| Formula | Symmetry | Case | Functional | Result |
|---|---|---|---|---|
| NiRuSi2 | P2_1, monoclinic | (001)-plane biaxial strain: -2.4% | DFT-PBEsol | lattice constant a 4.450 Å; lattice constant b 4.492 Å; lattice constant c 4.672 Å; density 7.680 g/cm³; mean distance to the nearest neighbour 2.344 Å; shortest distance from Ni to its first shell of neighbours 2.360 Å |
| Eu2LuRh2Si3 | Cmcm, orthorhombic | - | PBE+U | lattice constant a 4.148 Å; lattice constant b 11.96 Å; lattice constant c 13.72 Å |
| Co7Mn | P4/mmm, tetragonal | (001)-plane biaxial strain: +2.4% | DFT-PBEsol | lattice constant a 3.551 Å; lattice constant c 6.742 Å; density 9.130 g/cm³; mean distance to the nearest neighbour 2.445 Å; shortest distance from Co to its first shell of neighbours 2.442 Å; longest distance from Co to its first shell of neighbours 2.511 Å |
| AlCu2Ni | P2/m, monoclinic | - | DFT-PBEsol | lattice constant a 4.170 Å; lattice constant b 2.706 Å; lattice constant c 4.295 Å; density 7.525 g/cm³; mean distance to the nearest neighbour 2.486 Å; β of the conventional cell 104.4 ° |